Computed values

PBEsol gives Na_{Mo} in wolframite-type MgMoO₄ (P2/c) (1 out of 4) (remark: doubtful) an energy of substitution of 12.58 eV.